Simulation summary

1. Au_6 on clean monoclinic HfO$_2$($\bar{1}$11), unreacted with the surface: r²SCAN+rVV10 (remark: this method missed its lab check; rests on an intact structure that is metastable against reacting with the surface; the flat form isn't level) energy of the heaped or upright form less the flat-lying form -0.25 eV
2. [Si(OH)$_4$] = [SiO(OH)$_3$]⁻ + H⁺ in aqueous solution: ωB97M-V/C-PCM//B3LYP-D4 with no outer waters and a literature proton hydration energy (remark: the same calculation in ωB97M-V/SMD missed its lab check) ionisation constant pKa at 25 °C 15.5